Compound & Symmetry & Case & Theory & Remark & Surface energy per unit area [J m⁻²] \\
\hline
Ru$_2$Si (010) & Pnma & 6.0 Å thick film & r²SCAN & - & 2.4 \\
(110) Br6Fr2KY surface & Fm-3m & t_film = 12.4 Å & GGA-PBEsol & - & 0.1 \\
HfPd$_4$Zn$_5$ (101) & P4/mmm & 12.1 Å thick film & LDA & doubtful: it includes the strain energy of another functional's geometry & 2.2 \\
CoIn2 & Fddd & (100) surface, 6.4 Å film & GGA-PBEsol & - & 1.1 \\
ScAgZn$_2$ (110) & Fm$\bar{3}$m & 13.5 Å thick film & PET-OMat-S (machine-learned potential) & - & 1.1 \\
TiCuAl (11$\bar{2}$0) & P$\bar{6}$m2 & 10.5 Å thick film & r2SCAN+rVV10 & - & 2.2 \\
Li$_2$PbO$_3$ (010) & C2/c & 4.6 Å thick film & HSE06 & - & 1.5 \\
Sc$_2$Pt$_2$Ga$_3$Al (010) & Cm & 4.2 Å thick film & HSE06 & doubtful: it includes the strain energy of another functional's geometry & 1.6 \\
ScRhAu$_2$ (100) & I4/mmm & 3.9 Å thick film & HSE06 & doubtful: it includes the strain energy of another functional's geometry & 1.5 \\
W$_2$RuNi (100) & I4/mmm & 5.7 Å thick film & r2SCAN+rVV10 & - & 3.8 \\
Cd5S2Te3 & Imm2 & (100) surface, 6.6 Å film & PET-OMat-S+D3(BJ) (machine-learned potential) & - & 0.4 \\
Au$_2$AgAl (110) & P4/mmm & 6.6 Å thick film & AM05 & doubtful: it includes the strain energy of another functional's geometry & 1.2 \\